Calculated properties

Q: What does r2SCAN meta-GGA give for the (112̄0) face of Sc₂In₃N₅ (scandium indium nitride) in #160 (film 5.2 angstroms in thickness)?
A: The electron affinity χ is 3.61 eV.

Q: What does r2SCAN meta-GGA give for the (010) face of Li₂NiO₃ (lithium nickel oxide) in #12 (film 4.2 angstroms in thickness)?
A: The largest local spin magnetic moment μ_spin is 1.850 μ_B.